Computed values

Calculations on C15 Cu2Mg with LAK yield a bulk modulus of 90 GPa. Experimentally, it has a bulk modulus of 88.8 GPa (single crystal, 200 K, adiabatic, from single-crystal elastic constants).